compound; system; functional; remark; reaction energy with the products still adsorbed, referenced to the separated reactants [eV]; reaction energy including product desorption, relative to the separated reactants [eV]; desorption energy of the gaseous by-product [eV]
OH-terminated amorphous HfO2 (6.7 OH nm⁻²); reaction O-H* + InCp → O-In* + CpH (InCp = (cyclopentadienyl)indium), 1.19 nm² cell; rev-vdW-DF2//r²SCAN+rVV10; "not checked against measurements; one patch of a glass that a learned potential made"; -0.53; -0.13; 0.40